First-principles data

| Compound | Space group | System | Functional | Elastic Debye temperature [K] | experiment |
|---|---|---|---|---|---|
| Zr2TiGe6 | C222, #21 | - | PBEsol | 455.4 | - |
| wurtzite InP | P6_3mc, #186 | - | r2SCAN | 303.3 | InP (zincblende, F-43m): Debye temperature 420 K (273 K, calorimetric) |
| Pt3Ag5 | P4/mmm, #123 | - | PET-MAD-S 1.6 (machine-learned potential) | 214.0 | - |
| Al2B4SbAs5 | Cm | - | SevenNet-l3i5 (machine-learned potential) | 373.1 | - |
| Be2CuGaTe4 | I-42m | - | PBEsol | 273.7 | - |
| La2Ag2AlInGa4 | Pmm2, #25 | - | HSE06 | 277.9 | - |
| Zr3SiP | Cmcm, #63 | - | r2SCAN | 362.1 | - |
| Mn2HfWO8 | Cmmm | - | PBEsol | 473.4 | - |
| ScS2 | C2/m, #12 | - | r2SCAN | 446.6 | - |
| Hf3PO | Cmcm, #63 | cell parameters taken from Hf3PN | PBEsol | 361.1 | - |
| TaNiSi2 | Cmcm | - | r2SCAN | 401.7 | - |
| TiAl3-type Pd3In | - | - | HSE12s | 267.4 | - |